Computed values

1. dissociation of adsorbed RuF5 into adsorbed RuF4 and F on the H-covered, Al-terminated RuAl(100) surface (14.9 H nm⁻²), simulation cell of 1.07 nm² in the surface plane: harmonic transition-state theory on optB88-vdW//rev-vdW-DF2 (remark: the same calculation in rev-vdW-DF2 missed its lab check on clean surfaces' barriers; the layer rearranges into a higher form than its reference, and a lower one may exist; any barrier to entering the layer is left out; may be too fast, as any rise to the separated fragments isn't counted) log10 of the unblocked reaction probability per gas-surface encounter at 300 °C (no blocking by the layer) 0.0